Computed values

HgTl2PbCl4 (space group C2/m), -1% (100) biaxial strain
functional: TASK
calculated bandgap: 3.4 eV